According to ωB97M-V/SMD//B3LYP-D4, CH₃C(O)OOH + Ge(GeH₃)₂(OGeH₃)₂ → CH₃COOH + Ge(GeH₃)(OGeH₃)₃ (in water) (undissociated solutes at 1 mol L⁻¹ in pure water, no explicit solvent molecules) (remark: checked against only a few measurements) has a free-energy change ΔG from reactants to products at 25 °C of -382.6 kJ/mol and a ΔE_rxn (electronic) of -392.4 kJ/mol.
According to PBE0-D3(BJ)/SMD//B3LYP-D4, the aqueous reaction C6H5F3Si (SMILES F[Si](F)(F)c1ccccc1) + H2O → SiF3(OH) + C6H6 (SMILES c1ccccc1) (undissociated solutes at 1 mol L⁻¹ in pure water, no explicit solvent molecules) (remark: checked against only a few measurements) has a free-energy change ΔG from reactants to products at 25 °C of -93.8 kJ/mol.
According to LC-ωPBE-D3(BJ)/SMD//B3LYP-D4, the aqueous reaction H2O2 + Sn(OH)3(OSnF(OH)2) → SnF(OH)2(OOH) + Sn(OH)4 (undissociated molecules at 1 mol/L in pure water, no explicit solvent) (remark: checked against only a few measurements) has a free-energy change ΔG from reactants to products at 25 °C of 20.2 kJ/mol.
According to LC-ωPBE-D3(BJ)/SMD//B3LYP-D4, H₂O₂ + GeH₂F(SiH₃) → H₂O + GeH₂F(OSiH₃) (in water) (undissociated solutes at 1 mol L⁻¹ in pure water, no explicit solvent molecules) (remark: checked against only a few measurements) has a free-energy change ΔG from reactants to products at 25 °C of -440.6 kJ/mol.
According to ωB97M-V/SMD//B3LYP-D4, the reaction producing GaCl₂(OH)(H₂O) plus Ga(OH)₃(H₂O) from Ga(OH)₂(OGaCl₂(H₂O))(H₂O) and H₂O in aqueous medium (undissociated solutes at 1 mol L⁻¹ in pure water, no explicit solvent molecules) (remark: checked against only a few measurements) has a free-energy change ΔG from reactants to products at 25 °C of 38.1 kJ/mol and a ΔE_rxn (electronic) of 62.8 kJ/mol.
At the r²SCAN-D4/SMD//B3LYP-D4 level, HOCl + Si(SiH₃)₄ → HCl + Si(SiH₃)₃(OSiH₃) (in water) (undissociated solutes at 1 mol L⁻¹ in pure water, no explicit solvent molecules) (remark: checked against only a few measurements) shows a free-energy change ΔG from reactants to products at 25 °C of -370.0 kJ/mol.